DFT results

[DFT (PBE)] FeRh, slab model of the (110) surface, t ≈ 11 Å, outermost Fe atoms replaced with Mg: computed band gap = 0.00 eV
[DFT (PBEsol)] (010) Ga5As4Sb surface (Cm, No. 8), 8.2 Å thick film: ionization energy = 4.86 eV
[DFT (r2SCAN)] (11-20) Ge2Si surface (P3m1, No. 156), hydrogen-terminated film, 7.9 Å thick: ionization energy = 4.68 eV
[revPBE] NiCu (C2/m, No. 12): density of states within about 0.2 eV of the Fermi level = 1.042 states/eV per atom, mean Fermi velocity = 2.432 10⁵ m/s, spin polarisation near the Fermi level = -43.59 %, largest spin moment on one atom = 0.214 μB
[DFT (PBE)] α-cristobalite SiO2 (P41212, No. 92), neutral oxygen vacancy, in the oxygen-rich limit, using a cell of 24 atoms (remark: doubtful: it includes the strain energy of another functional's geometry): defect formation energy = 5.11 eV
[TPSS] (010) MgZn3S3Se surface (Cm, No. 8), 5.8 Å thick film: electron affinity = 3.12 eV
[DFT (r2SCAN)] In3GaP2As2 (R3m), Se substituting for As (next to 3 Ga and 1 In), 1 in 8 (remark: doubtful): lattice constant c = 40.95 Å
[DFT-LDA] W2Mo2Se6TeS, sheet (remark: doubtful): ionization energy = 5.34 eV
[DFT (PBE)] GaAlPSb (R3m, No. 160): shear modulus (Hill average) = 36.92 GPa, Young's modulus (Hill average) = 92.03 GPa, elastic constant C11 = 116.3 GPa, elastic constant C12 = 35.47 GPa, elastic constant C13 = 28.67 GPa
[PET-OMat-S (machine-learned potential)] BaMoS4 (I41/a, No. 88): energy of formation = -1.01 eV/atom
[HSE06@PBE] Ga2Al3As2Sb3 (Cm, No. 8): computed smallest direct gap = 1.013 eV
[DFT (PBEsol)] Sc2InGaO6 (R3, No. 146), neutral gallium antisite on the scandium site (site 1 of 2), 40-atom simulation cell: mean outward shift of the defect site's first shell of neighbours = -0.069 Å, largest shift of a host atom = 0.089 Å
[DFT (PBEsol)] Hf2CO (R-3m, No. 166), neutral oxygen vacancy, 28-atom cell, chemical potentials of the pure elements: defect formation energy = 4.51 eV
[DFT (PBE)] PtCuAl4 (P4/mmm, No. 123): energy of formation = -0.53 eV/atom
[PBE+D3(BJ)] (11-20) Ga3PAsSb surface (P3m1, No. 156), 8.1 Å thick film: ionization energy = 4.76 eV
[GFN1-xTB (tight binding)] Al3GaP4 (P-43m, No. 215): volume = 21.6 Å³/atom